First-principles data

## orthorhombic BaGa2O4 (barium gallate) (Ama2)
HSE06 results
vt (polycrystal): 2.524 km s⁻¹
θD from elastic constants: 334.9 K

## monoclinic Ag3Sb11 (Cm)
PBEsol results
vt (polycrystal): 1.371 km s⁻¹
θD from elastic constants: 144.1 K

## orthorhombic ordered In0.5Al0.5P (Pmm2)
r²SCAN results
vt (polycrystal): 3.381 km s⁻¹
θD from elastic constants: 394.5 K

## hexagonal HfPV (P-62m)
PBEsol results
vt (polycrystal): 3.292 km s⁻¹
θD from elastic constants: 445.5 K

## Sn4Se5S3 (Cm)
MACE-MPA-0 (machine-learned potential) results
vt (polycrystal): 2.020 km s⁻¹
θD from elastic constants: 224.2 K

## orthorhombic AsIn4NP2 (Pmm2)
HSE06 results
vt (polycrystal): 2.598 km s⁻¹
θD from elastic constants: 302.2 K

## orthorhombic Ag7Ba4Cu (Fmm2)
SevenNet-0 (machine-learned potential) results
vt (polycrystal): 1.544 km s⁻¹
θD from elastic constants: 164.5 K

## orthorhombic Br2ClLa (Cmcm)
r²SCAN results
vt (polycrystal): 1.440 km s⁻¹
θD from elastic constants: 151.9 K